Simulation summary

r²SCAN gives CuNi2Te4 (copper nickel telluride) (Fd-3m) a net magnetic moment of 0.00 μB/atom. r2SCAN+U predicts that nickel dioxide (R-3m) has a shear modulus of 44 GPa and a Young's modulus of 108 GPa. r²SCAN gives the (1 3 0) surface plane of V3GeN (Cmcm) a surface energy of 1.40 J/m2. r²SCAN gives Pt2MnSi (platinum manganese silicide) (Cmcm) a formation energy of -0.73 eV/atom.